With r2SCAN+rVV10, we obtain for arsenic monosulfide (AsS) in P2_12_12_1, No. 19 a C44 of 6.1 GPa, a C55 of 5.0 GPa and a C66 of 3.9 GPa.

Calculations on YRh4Ag in F-43m, No. 216 with r2SCAN meta-GGA yield a C11 of 239 GPa, a C12 of 143 GPa and a C44 of 73.9 GPa.